Simulation summary

| compound | space group | case | functional | remark | result | expt. |
|---|---|---|---|---|---|---|
| BaSrTi₂O₆ | P4/mmm | [110]–[001] shear strain: +1.5% | DFT-r2SCAN | - | calculated band gap 2.22 eV | Ba0.5Sr0.5TiO3 (alloy, Pm-3m): optical gap = 3.96 eV (film) |
| Pb₂SbI | P4/mmm | - | DFT-PBE | - | formation energy per atom -0.16 eV per atom | - |
| Ta₂NbN₃ | P6̄ | - | LAK | doubtful: it includes the strain energy of another functional's geometry | formation energy per atom -1.29 eV per atom | - |
| La₂ZnSnO₆ | R3̄ | - | DFT-PBEsol | - | crystal density 7.169 g/cc; average nearest-neighbor distance ⟨dNN⟩ 2.120 Å; lattice parameter a 5.737 Å; lattice parameter c 13.60 Å; average distance from the Sn site to its 6 nearest neighbors 2.058 Å | - |